First-principles data

Q: What does r2SCAN give for the 193Ir Mössbauer effect in Ca3IrSn3 in C2/m, #12?
A: The iridium isomer shift referenced to metallic iridium is 0.03 mm/s.

Q: What does r2SCAN+rVV10 give for the 193Ir Mössbauer effect in AuIrTe4 in P2/m, #10?
A: The iridium isomer shift referenced to metallic iridium is -0.71 mm/s.

Task: estimate the r2SCAN result for the 193Ir Mössbauer effect in WRh2Ir in Cmcm, #63.
Answer: iridium isomer shift referenced to metallic iridium 0.83 mm/s

Task: estimate the r2SCAN result for the 193Ir Mössbauer spectrum of La4IrGe in C2/c.
Answer: iridium isomer shift referenced to metallic iridium 2.27 mm/s

Q: What does r2SCAN give for the 193Ir Mössbauer effect in IrIn2Ga in I4_1/amd, #141?
A: The iridium isomer shift referenced to metallic iridium is 0.21 mm/s.

Q: What does r2SCAN give for the 193Ir Mössbauer spectrum of YIr2AlB in Cmcm?
A: The iridium isomer shift referenced to metallic iridium is 0.80 mm/s.

Task: estimate the r2SCAN result for the 193Ir Mössbauer effect in Mg3Ir3CuGa2 in P-62m, #189.
Answer: iridium isomer shift referenced to metallic iridium -0.39 mm/s

Task: estimate the r2SCAN result for the 193Ir Mössbauer effect in Ba6IrPt2Au in R3, #146.
Answer: iridium isomer shift referenced to metallic iridium 2.92 mm/s

Q: What does r2SCAN give for the 193Ir Mössbauer spectrum of La2Ir2O7 in Fd-3m?
A: The iridium isomer shift referenced to metallic iridium is -1.34 mm/s.

Task: estimate the r2SCAN result for the 193Ir Mössbauer effect in YRuIrGe2 in I-4m2, #119.
Answer: iridium isomer shift referenced to metallic iridium -0.49 mm/s

Q: What does r2SCAN give for the 193Ir Mössbauer effect in LaGd2Mg3Ir2Pt in Amm2, #38?
A: The iridium isomer shift referenced to metallic iridium is 2.29 mm/s.

Task: estimate the r2SCAN result for the 193Ir Mössbauer spectrum of Ir2B3 in P63/mmc.
Answer: iridium isomer shift referenced to metallic iridium 0.63 mm/s

Task: estimate the r2SCAN result for the 193Ir Mössbauer effect in Ti2Mn2RuIrSi2 in P-4m2, #115.
Answer: iridium isomer shift referenced to metallic iridium 0.56 mm/s

Task: estimate the r2SCAN result for the 193Ir Mössbauer effect in Sr2IrN2 in I4/mmm, #139.
Answer: iridium isomer shift referenced to metallic iridium 2.91 mm/s

Task: estimate the r2SCAN result for the 193Ir Mössbauer effect in CoIr in P-6m2, #187.
Answer: iridium isomer shift referenced to metallic iridium 0.63 mm/s

Task: estimate the r2SCAN result for the 193Ir Mössbauer spectrum of Ti3RhIr2Ga3 in P-62m.
Answer: iridium isomer shift referenced to metallic iridium 1.10 mm/s